First-principles data

According to PBEsol, interstitial O in Mg6In2N [P4/mmm] has a binding energy of one added O atom of 4.40 eV, a volume that one added O atom takes up of -5.0 Å³ and a change of the cell's net moment with one O atom added of 0.00 μB.
According to the study of doping limits (r2SCAN+rVV10, against HSE06's band edges), AgMgInSe₃ [Cm, #8] has a n-type doping limit below the conduction-band bottom of 0.02 eV and a p-type doping limit above the valence-band top of 0.27 eV.
According to r2SCAN, WGeAs [C2/m, #12] has a shear modulus of 113 GPa and a Young's modulus of 275 GPa.
According to r2SCAN, Nb16V15O76(SeO4) [Cm] has a volume of 16 Å³/atom.
According to r2SCAN+rVV10, Sb₈Se₃ [R-3m, #166] has a volume of 29 Å³/atom.
According to r2SCAN+rVV10, a (001)-oriented surface of HoMoO₄Cl [C2/m, #12] (remark: 4f levels left out) has a semilocal electron affinity of 5.31 eV and a semilocal ionisation energy of 8.23 eV.
According to BEEF-vdW, TaW7 [Im-3m] has a theoretical band gap of 0.0 eV.
According to HSE06, Y₁₁TcF₃₆ [P1, #1] has a theoretical band gap of 3.7 eV.
At the r2SCAN level, a dilute Mo solute in Hf4InN [P2/m] shows a heat of solution of Mo of 0.63 eV, a heat of solution of Mo at saturation of 1.03 eV and a change of volume by one atom of Mo of -5.2 Å³.
According to r2SCAN+rVV10, La₃AuCl₃ [I4₁32, #214] has a theoretical band gap of 0.0 eV.
At the r2SCAN+U level, Y₂V₃O₉ [P2₁, #4] shows a shear modulus of 87 GPa and a Young's modulus of 222 GPa.
According to r2SCAN, a (312)-oriented surface of Th₂Al [I4/mcm, #140] has a surface energy of 1.3 J/m2.
At the r2SCAN, averaged at 300 K, over all directions level, Li₅ReN₄ [Pmmn, #59] shows a mean hole mass of 2.19 mₑ.
According to r2SCAN disordered spins, CrGe [P213] (transition: Néel) has a mean-field Néel temperature from disordered spins of 433 K.
According to r2SCAN, a (211)-oriented surface of Ba₃Rh₄Zn₄ [I-43m, #217] has a surface energy of 1.0 J/m2.
According to r2SCAN+rVV10, CuGePS [R3m, #160] has a volume of 19 Å³/atom.